DFT results

formation of a rearranged CCl2CH⁺ ion via e⁻ + C2HCl3 → CCl2CH⁺ + Cl + 2e⁻ in the gas phase, parent molecule: trichloroethylene / B2GP-PLYP-D3(BJ)//ωB97X-D3(BJ) (remark: this method's mean absolute error is over its lab check's limit) / thermochemical threshold energy at 0 K: 12.38 eV
titanium disilicide (TiSi2) (space group Fddd, #70), argon dopant on a silicon site (Ar(Si)), with a the shortest axis and c the longest / r²SCAN / relaxation volume (192-site supercell): 10.0 Å³ / distance from the defect atom to the nearest Ti atom: 2.58 Å / displacement of the Ar defect atom from the center of its site: 0.09 Å / Bader charge of the Ar defect atom: -0.25 e
gaseous FNO2⁺, doublet, in loosely held pieces, cation of: nitryl fluoride / ωB97X-D3(BJ) / Hirshfeld charge on the N atom: 0.51 e / Hirshfeld charge on each O atom: 0.22 e / Hirshfeld charge on the F atom: 0.04 e / Hirshfeld spin population on the N atom: 0.00 / Hirshfeld spin population on each O atom: 0.00 / Hirshfeld spin population on the F atom: 1.00
In-Zn-O in the amorphous phase (In:Zn at. ratio 1:5), Zn atom (bonded to 4 O; 3.77 Å from the defect) at an O vacancy (charge +2; the missing O was bonded to 4 Zn; nearest metals Zn at 2.1 Å, Zn at 2.5 Å, Zn at 2.6 Å, Zn at 2.7 Å and Zn at 3.7 Å) / HSE06 on r2SCAN geometries (remark: such values missed their lab check; a learned potential made the glass; includes a lasting rearrangement of the glass) / quadrupole coupling C_Q of ⁶⁷Zn: 16.3 MHz
diamond cubic Si (space group Fd-3m), interstitial B, charge 0, spin 1/2, about Cs symmetry, nucleus: Si with 4 Si at 2.32 to 2.38 Å, 4.58 Å from the atom with the most spin / HSE (remark: this charge is never the stable one) / net spin on the atom (in its Voronoi cell): 0.034 electrons / net p spin on the atom (in its PAW sphere): 0.006 electrons / net d spin on the atom (in its PAW sphere): 0.003 electrons
one Ti atom on free-standing monolayer 1H-WS2 with a vacancy of one W and three of its S neighbours (cut from the upper face), where it lands from above / r2SCAN+rVV10 / Bader charge of Ti: 1.47 e / Hirshfeld moment of Ti: 0.00 μB / net spin moment: 0 μB / shortest Ti-S distance: 2.31 Å / shortest Ti-W distance: 2.83 Å
HZO (HfZrO4) (space group Pc, #7), hydrogen-gallium pair (H(i)–Ga(Hf)), polar orthorhombic phase, Hf and Zr in alternate (001) planes, charge 0, C1 symmetry, local vibrational mode: the highest of 2, mainly a stretch of O-H / r²SCAN (remark: the neighbours' giving way would lower it by roughly 3%) / anharmonic fundamental wavenumber (along this mode alone): 3244 cm-1 / anharmonic first-overtone wavenumber: 6255 cm-1 / anharmonic fundamental wavenumber (with D in place of H): 2404 cm-1 / anharmonic H/D wavenumber ratio: 1.349 / anharmonic change of the wavenumber (from the harmonic one): -6.3 %
dititanium nitride (Ti2N) (space group P4_2/mnm, #136), germanium diffusion via vacancies, on Ti's site, paired with a vacancy of Ti, rich limits set by the pure elements or spontaneous vacancies, ignoring other compounds / PBEsol on r2SCAN geometries (remark: the same calculation in r2SCAN missed its lab check; diffusion in real samples may be far faster) / activation energy of diffusion with equilibrium vacancies (Ti-rich): 5.60 eV / activation energy of diffusion with equilibrium vacancies (N-rich): 3.40 eV
surface reaction CH3CCH* → CH2CCH* + H* on the Si-terminated IrSi(011) surface (axes b < a < c) / optB88-vdW//rev-vdW-DF2 (remark: the same calculation in rev-vdW-DF2 missed its lab check) / activation barrier from the adsorbed reactant: 1.01 eV / energy of the transition state relative to the gas-phase reactant: -0.97 eV
a-Si2N2O (1.7 NH2 nm⁻², 3.4 OH nm⁻², 3.4 NH nm⁻²), etch step (*NH)2(*O)SiF + H2O(g) → (*NH)(*O)SiF(OH) + *NH2 (H2O breaking the Si-N back bond), at the Si that starts bonded to F at 1.59, O at 1.64, N at 1.69 and N at 1.71 Å, whose 1.71 Å bond breaks, 1.18 nm² cell / transition-state theory on r2SCAN+rVV10 (remark: this method missed its lab check on barriers; its edge-sharing tetrahedra may be unusually reactive; one patch of a glass that a learned potential made; one site of one small amorphous model; the surface is metastable, as it has a lower form) / log10 of the rate of crossing the barrier in s⁻¹ (from the gas at 1 Torr, per free site, 25 °C): -11.8 / log10 of the rate of crossing the barrier in s⁻¹ (from the gas at 1 Torr, per free site, 250 °C): -6.0 / log10 of the rate of crossing the barrier in s⁻¹ (from the gas at 1 Torr, per free site, 600 °C): -2.8 / log10 of the rate constant of crossing the barrier in s⁻¹ (from the adsorbed state, 25 °C): -9.7 / log10 of the rate constant of crossing the barrier in s⁻¹ (from the adsorbed state, 250 °C): -0.3 / log10 of the rate constant of crossing the barrier in s⁻¹ (from the adsorbed state, 600 °C): 4.8
amorphous SiO2 with 4.1 OH per nm², N atom (in a molecule with no bond to the surface; bonded to H and 2 C; accepting an H bond from O) of intact adsorbed HNMe2, coverage 0.69 per nm² / PBEsol ΔSCF on r2SCAN+rVV10 geometries (remark: not checked against measurements; one small patch, and a learned potential made the glass; the surface is metastable, as it has a lower form; at best metastable, as a reacted form is lower) / core-level N 1s binding-energy shift (relative to N bonded to H and 2 C in gaseous HNMe2): 0.98 eV
bare W(110), bis(ethylcyclopentadienyl)ruthenium adsorbed on a full inhibitor layer of butanal (bound by butanal → C4H7O* + ½ H2; 4.0 per nm²), less one molecule per cell,, 1.48 nm² cell / transition-state theory on optB88-vdW//r2SCAN+rVV10 (remark: not checked against measurements; with estimated vibrations) / Arrhenius activation energy of molecular desorption (250 °C): 0.99 eV / log10 of the rate constant of molecular desorption in s⁻¹ (150 °C): 6.4 / log10 of the rate constant of molecular desorption in s⁻¹ (250 °C): 8.7 / log10 of the rate constant of molecular desorption in s⁻¹ (350 °C): 10.2
α-aluminum oxide, oxygen-hydrogen pair (O(i)–H(i)), charge 0, spin 1/2, about C1 symmetry, nucleus: Al with 6 O at 1.82 to 2.04 Å, 2.31 Å from the atom with the most spin / HSE (remark: this charge is never the stable one; the isotropic part lacks core polarization) / principal ²⁷Al hyperfine value (smallest in size): -11.5 MHz / principal ²⁷Al hyperfine value (middle in size): -13.4 MHz / principal ²⁷Al hyperfine value (largest in size): -14.2 MHz
third transition state in the aqueous cleavage of the Si-O bond of SiF3-OSi(OH)2F (a cluster model of SiO2) by HF with H3O⁺, 3 further explicit waters, etchant at 1 mol/L, its parts already together, associative path; at this point: H transfer / ωB97M-V/SMD//B3LYP-D4 / Si-O Wiberg bond order (bond to the leaving group): 0.43 / intrinsic atomic orbital charge on the central Si: 2.00 e / intrinsic atomic orbital charge on the leaving O: -0.91 e
pair of neutral Ag and Sb atoms in vacuum, lowest electronic state found / scalar-relativistic r2SCAN / highest occupied orbital energy (0.8 Å apart): -6.22 eV / highest occupied orbital energy (0.9 Å apart): -6.27 eV / highest occupied orbital energy (1 Å apart): -6.77 eV / highest occupied orbital energy (1.1 Å apart): -5.71 eV / highest occupied orbital energy (1.2 Å apart): -5.21 eV / highest occupied orbital energy (1.3 Å apart): -4.87 eV
gaseous SiH(NH2)2⁻, singlet, anion of: diamidohydridosilicon / ωB97X-D3(BJ) / Si-H distance (center to ligand): 1.542 Å / Si-N distance (center to ligand): 1.828 Å / H-Si-N angle: 95 degrees / N-Si-N angle: 107 degrees
Al replacing Si at the coincidence-lattice interface between Si-terminated CoSi2(111) and β-Si3N4(0001), substituting on the most open Si site, one solute atom per 0.49 nm², matched at 4:1 surface cells, rotated by 0°, Si3N4 strained by -1.2% and -1.2% / r²SCAN (remark: not checked against measurements; an idealized interface, with no sites tried inside the Si3N4) / segregation energy from a substitutional site in bulk CoSi2 (negative if bound): -0.05 eV
N2_ads → 2 N_ads on Rh(111) (NH precoverage = 4.0 nm⁻²), 1.01 nm² cell / RPBE//rev-vdW-DF2 / activation barrier from the adsorbed reactant: 2.78 eV / reverse activation barrier from the separately adsorbed products: 2.59 eV / energy of the transition state relative to the gas-phase reactant: 2.69 eV / energy of the transition state less that on the clean surface, both relative to the gas: 0.31 eV
gas-phase reaction Be(NEt2)2 → Be(NHEt)(NEt2) + C2H4 / r2SCAN-D4//PBE0-D3(BJ) (remark: not checked against measurements) / reaction enthalpy at 298 K: 81.3 kJ/mol
gas-phase reaction Zr(CF3)(NMe2)3 → Zr(CF3)(NMe2)2 + NMe2 / a collision-limit estimate on PBE0-D3(BJ) (remark: not checked against measurements; a species has a lower, rearranged form) / log10 of an upper bound on the high-pressure rate constant in s⁻¹ (200 °C): -20.3 / log10 of an upper bound on the high-pressure rate constant in s⁻¹ (300 °C): -13.2 / log10 of an upper bound on the high-pressure rate constant in s⁻¹ (400 °C): -8.3
silicon dangling bond with two O back-bonds and one Si back-bond near the SiO2/Si(111) interface, 1.4 Å into the amorphous SiO2 from interface 1, total charge 0, reaction: Si• + NH3 → Si-NH2 + H / r2SCAN+rVV10 (remark: one path at one site in one model; the released atom ends up bonded, not free; an end point may not be fully relaxed; more than one step, with one saddle converged; the path dips below its end; not checked against measurements) / reverse barrier: 0.90 eV
clean (0001) facet of Ru, reaction Hf(NEtMe)4 → C12H31HfN4* + H* (by C-H scission; Hf(NEtMe)4 = tetrakis(ethylmethylamido)hafnium) at a full inhibitor layer of acetylacetone (enol) (bound by Hacac → C5H7O2* + ½ H2; 2.5 per nm²), less one molecule per cell,, 1.57 nm² cell / r2SCAN+rVV10 (remark: not checked against measurements) / transition-state energy (relative to the separated reactants): -0.56 eV / activation barrier (from the adsorbed state): 0.83 eV / shift of the transition-state energy by the inhibitor (inhibited less uninhibited surface, each at its best site): 2.90 eV
H_i in amorphous InGaZnO4 generated with a cooling rate of 3 K/ps, charge -1, as a hydroxyl whose O is bonded to Ga at 1.96 Å, Ga at 2.00 Å, with the next O 2.19 Å from H / r²SCAN (remark: a learned potential made the glass; this method's wavenumbers just missed their lab check) / harmonic O-H stretch wavenumber: 3615 cm-1 / O-H bond length: 0.971 Å / Bader charge of H: 0.58 e
5-layer stack of MoS2 in AbA BcB CbC AcA CaC stacking, sites lettered from the bottom, anions in capitals / LDA (remark: not checked against measurements) / valence band maximum relative to the vacuum above: -5.374 eV / conduction band minimum relative to the vacuum above: -4.576 eV
O on N's site in a stack of orthorhombic Hf0.5Zr0.5O2 between TiN(111) electrodes with 5.6 more O per nm², 3.5 Å inside the electrode from interface 1, at a site bonded to 6 Ti, 6.3×10¹³ per cm² / r²SCAN (remark: one site in one model; the oxide holds a little charge at the Fermi level; only its sign was checked against measurements) / shift of the electron barrier (positive if the effective work function rises): -0.01 eV
loss of one Cl atom from adsorbed SiCl3CH2CHCH2 to the surface, forming SiCl2CH2CHCH2* and Cl*, on Si-terminated CoSi2(111) / RPBE//rev-vdW-DF2 / energy of the transition state relative to the gas-phase reactant: 1.85 eV
gas-phase dissociative ionization e⁻ + B(tBu)Cl2 → B(tBu)Cl⁺ + Cl + 2 e⁻ / r2SCAN-D4//ωB97X-D3(BJ) (remark: not checked against measurements) / thermochemical threshold energy at 0 K: 11.57 eV
clean GaN(000-1)-2×2 with Ga adatoms, reaction N2H4(g) → NH2* + NH2* (dissociative adsorption; NH2 goes to the N rest atom and NH2 to the Ga adatom) at an adatom and the nearest rest atom (bare Ga and bare N), 1.05 nm² cell / rev-vdW-DF2//r2SCAN+rVV10 (remark: not checked against measurements) / adsorption energy before reaction (negative if bound): -1.62 eV / reaction energy (from the separated reactants to the product): -2.69 eV
the gas-phase dissociative ionization e⁻ + Mo(MeCp)(CO)(NO) → Mo(MeCp)(CO) + NO⁺ + 2 e⁻ / ωB97M-V//ωB97X-D3(BJ) (remark: not checked against measurements; far from the other functionals; a ground state's spin is unsure) / thermochemical threshold energy at 0 K: 12.37 eV
cleavage of the Si–N bond of the silicon nitride cluster model Si(OH)3-NHSi(OH)3 by H3PO4 in aqueous solution, 3 further explicit waters, etchant at 1 mol/L, associative path / ωB97M-V/SMD//B3LYP-D4 (remark: this method missed its lab check; the change with temperature is unreliable; ωB97M-V's Si-N barriers are far below those from measured etch rates) / Gibbs energy barrier at 80 °C (largest rise from the reactants or any minimum reached first): 48.4 kJ/mol / log10 of the Eyring rate per bond in s⁻¹ (80 °C, 1 mol/L of etchant): 5.7 / Gibbs energy barrier at 160 °C (largest rise from the reactants or any minimum reached first): 69.2 kJ/mol / log10 of the Eyring rate per bond in s⁻¹ (160 °C, 1 mol/L of etchant): 4.6
vanadium–vacancy pair, with V substituting for W and the vacancy on the Se sublattice, in free-standing single-layer 2H-WSe2 / HSE (remark: a hybrid suits the metal reservoir poorly; a lower bound, as the guest's own compounds aren't counted; not checked against measurements) / formation energy when neutral (W-rich, with V from bcc V): 1.63 eV / formation energy when neutral (Se-rich, with V from bcc V): 0.66 eV
C-doped Ge (Fd-3m, 3.12 at.% substitutional C, 1.4×10²¹ cm⁻³), periodic array of neutral dopants, at the undoped r2SCAN lattice, no spin-orbit coupling, conduction band edge taken at L / r²SCAN (remark: not checked against measurements; the doped cell is a semimetal) / energy of the conduction valley at Γ relative to the band edge (undoped host): -0.061 eV / change on doping in the energy of the conduction valley at Γ relative to the band edge: -0.374 eV / energy of the conduction valley at 0.81 of the way from Γ to X relative to the band edge (undoped host): 0.346 eV / change on doping in the energy of the conduction valley at 0.81 of the way from Γ to X relative to the band edge: 0.115 eV